Simulation summary

3C-SiC (F-43m) with In on 3.7% of the C sites (1.8×10²¹ cm⁻³), periodic array of neutral dopants, at the undoped r2SCAN lattice, no spin-orbit coupling | LAK on r2SCAN geometries (remark: not checked against measurements) | net magnetic moment per dopant 0.91 μB | magnetic moment of the indium atom 0.26 μB | magnetic moment on the atoms neighboring In 0.18 μB
2H-MoSe2 (P63/mmc) with V on 12.5% of the Mo sites (2.0×10²¹ cm⁻³), bulk layered crystal, periodic array of neutral dopants, at the undoped r2SCAN+rVV10 lattice, no spin-orbit coupling | HSE06 on r2SCAN+rVV10 geometries (remark: not checked against measurements; its carriers are neither clearly free nor bound) | net magnetic moment per dopant 0.96 μB | magnetic moment of the vanadium atom 1.00 μB | magnetic moment on the atoms neighboring V -0.23 μB
4H-SiC (P63mc) with In on 2.08% of the Si sites (1.0×10²¹ cm⁻³), periodic array of neutral dopants, site beside 4 C (hexagonal), at the undoped r2SCAN lattice, site symmetry 3m, no spin-orbit coupling | HSE06 on r2SCAN geometries (remark: not checked against measurements; another form is close in energy, and other methods may prefer it; its carriers are neither clearly free nor bound) | net magnetic moment per dopant 0.84 μB | magnetic moment of the indium atom 0.05 μB | magnetic moment on the atoms neighboring In 0.21 μB
2H-WS2 (space group P63/mmc) with Br replacing 1% of the S atoms (3.7×10²⁰ cm⁻³), periodically doped bulk layered solid, neutral dopants, cell held at the pristine r2SCAN+rVV10 size and shape, no spin-orbit interaction | LAK on r2SCAN+rVV10 geometries (remark: not checked against measurements; its carriers are neither clearly free nor bound) | net magnetic moment per dopant 0.81 μB | magnetic moment of the bromine atom 0.03 μB | magnetic moment on the atoms neighboring Br 0.54 μB
2H-MoSe2 (space group P63/mmc) with P replacing 2.08% of the Se atoms (6.7×10²⁰ cm⁻³), bulk layered crystal, periodic array of neutral dopants, at the undoped r2SCAN+rVV10 lattice, site symmetry 3m | r2SCAN+rVV10 (remark: not checked against measurements; the moment in the relaxation may come from a coarse k-mesh) | net magnetic moment per dopant 0.10 μB
SnO2 (space group P42/mnm) with 2.08% of the Sn atoms replaced by W (5.7×10²⁰ cm⁻³), neutral dopants arranged periodically, fixed undoped r2SCAN cell, without spin-orbit interaction | LAK on r2SCAN geometries (remark: not checked against measurements) | net magnetic moment per dopant 1 μB | magnetic moment of the tungsten atom 0.80 μB | magnetic moment on the atoms neighboring W -0.05 μB
β-Ga2O3 (space group C2/m) doped with 3.2×10²¹ cm⁻³ W (8.33% substitution on the Ga sublattice), r2SCAN cell dimensions of the dopant-free crystal, periodic neutral dopants on 6-coordinate sites with O ligands, local point group m, spin-orbit effects excluded | LAK on r2SCAN geometries (remark: not checked against measurements) | net magnetic moment per dopant 2.99 μB | magnetic moment of the tungsten atom 2.31 μB | magnetic moment on the atoms neighboring W 0.14 μB
Ce-doped InGaZnO4 (R3m, 25% of In sites substituted, 3.1×10²¹ cm⁻³), Ga and Zn ordered into separate layers, periodic impurities in the neutral charge state, lattice vectors from r2SCAN before doping, SOC off | HSE06 on r2SCAN geometries (remark: not checked against measurements) | net magnetic moment per dopant 1 μB | magnetic moment of the cerium atom 0.93 μB | magnetic moment on the atoms neighboring Ce -0.02 μB
GaN:Si (P6_3mc, N_Si = 6.1×10²⁰ cm⁻³, substitutional on 1.39% of the N sublattice), neutral dopants arranged periodically, fixed undoped r2SCAN cell, without spin-orbit interaction | DFT-r2SCAN (remark: not checked against measurements) | net magnetic moment per dopant 1 μB | magnetic moment of the silicon atom 0.18 μB | magnetic moment on the atoms neighboring Si 0.15 μB
Ti-doped InGaZnO4 (R3m, 25% of Ga sites substituted, 3.1×10²¹ cm⁻³), Ga and Zn ordered into separate layers, periodic impurities in the neutral charge state, lattice vectors from r2SCAN before doping, SOC off | LAK on r2SCAN geometries (remark: not checked against measurements; dopant states pin the Fermi level, so the carrier count is an estimate) | net magnetic moment per dopant 0.38 μB | magnetic moment of the titanium atom 0.33 μB | magnetic moment on the atoms neighboring Ti -0.02 μB
3C-SiC (F-43m) with In on 3.12% of the Si sites (1.5×10²¹ cm⁻³), periodic array of neutral dopants, at the undoped r2SCAN lattice, no spin-orbit coupling | HSE06 on r2SCAN geometries (remark: not checked against measurements; its carriers are neither clearly free nor bound) | net magnetic moment per dopant 1 μB | magnetic moment of the indium atom 0.07 μB | magnetic moment on the atoms neighboring In 0.28 μB
B-doped 3C-SiC (F-43m) with 3.12% of the C sites substituted (1.5×10²¹ cm⁻³), neutral dopants arranged periodically, fixed undoped r2SCAN cell, without spin-orbit interaction | HSE06 on r2SCAN geometries (remark: not checked against measurements; its carriers are neither clearly free nor bound) | net magnetic moment per dopant 1 μB | magnetic moment of the boron atom 0.15 μB | magnetic moment on the atoms neighboring B 0.10 μB
β-Ga2O3 (C2/m) with W on 2.5% of the Ga sites (9.5×10²⁰ cm⁻³), periodic array of neutral dopants, site beside 6 O, at the undoped r2SCAN lattice, no spin-orbit coupling | DFT-r2SCAN (remark: not checked against measurements; dopant states pin the Fermi level, so the carrier count is an estimate) | net magnetic moment per dopant 2.92 μB | magnetic moment of the tungsten atom 2.22 μB | magnetic moment on the atoms neighboring W 0.11 μB
Si (Fd-3m) with N on 1.85% of the Si sites (9.2×10²⁰ cm⁻³), periodic array of neutral dopants, at the undoped r2SCAN lattice, site symmetry 3m, no spin-orbit coupling | DFT-r2SCAN (remark: not checked against measurements; another form is close in energy, and other methods may prefer it) | net magnetic moment per dopant 0.97 μB | magnetic moment of the nitrogen atom 0.07 μB | magnetic moment on the atoms neighboring N 0.23 μB
SiGe:N (F-43m, N_N = 3.7×10²⁰ cm⁻³, 1.56% of Ge sites), alloy with chemical order, periodic uncharged dopants, r2SCAN-optimized lattice of the undoped material, site-symmetry group 3m, spin-orbit effects ignored | LAK on r2SCAN geometries (remark: not checked against measurements) | net magnetic moment per dopant 1 μB | magnetic moment of the nitrogen atom 0.06 μB | magnetic moment on the atoms neighboring N 0.27 μB